First-principles data

We ran GGA-PBEsol on Cr1 Mo3 (1 1 0) in P4/mmm, No. 123 (4.3 Å film) and found that its electron work function is 4.6 eV. When the (010) surface of InBiS2 in C2/m (9.3 Å film) is calculated with LDA, the density of states within about 0.2 eV of the Fermi energy is 0.152 states/eV per atom. When Sc_i (q = 0) in S3 Sc2 Zr1 in P63/mmc, No. 194 (36-atom cell) is calculated with GGA-PBEsol, the density of states within about 0.4 eV of the Fermi energy is 0.497 states/eV per atom. We ran rev-vdW-DF2 on a (10-10)-oriented film of Cu7 Zn2 (about 12 Å thick, with Au for the outermost Cu) and found that its electron work function is 5.1 eV.